Simulation summary

According to r2SCAN shifted to the HSE06 gap, K2ZnPu3O12 (P-1) has a long-wavelength limit of the optical refractive index n∞ of 2.09, an electronic contribution to the dielectric constant of 4.35, a refractive index at a wavelength of 589 nm of 2.24, a double refraction at long wavelengths of 0.074, a Δn at 589 nm of 0.200 and an optical absorption edge at 1 μm⁻¹ (direct transitions only) of 2.46 eV.
At the r2SCAN+rVV10 shifted to the HSE06 gap level, NaSn3SbTe5 (R3m) shows a long-wavelength limit of the optical refractive index n∞ of 5.31, an electronic contribution to the dielectric constant of 28.2, a refractive index at a wavelength of 589 nm of 5.44, a double refraction at long wavelengths of 0.504, a Δn at 589 nm of 1.000 and an optical absorption edge at 1 μm⁻¹ (direct transitions only) of 0.49 eV.
At the r2SCAN+rVV10 shifted to the HSE06 gap level, C9H3F5O2 (P-1) shows a long-wavelength limit of the optical refractive index n∞ of 1.80, an electronic contribution to the dielectric constant of 3.23, a refractive index at a wavelength of 589 nm of 1.89, a double refraction at long wavelengths of 0.666, a Δn at 589 nm of 0.825 and an optical absorption edge at 1 μm⁻¹ (direct transitions only) of 3.64 eV.
According to r2SCAN shifted to the HSE06 gap, K2NaNpO4 (P2/m) has a long-wavelength limit of the optical refractive index n∞ of 1.81, an electronic contribution to the dielectric constant of 3.29, a refractive index at a wavelength of 589 nm of 1.86, a double refraction at long wavelengths of 0.201, a Δn at 589 nm of 0.270 and a V-number of 19.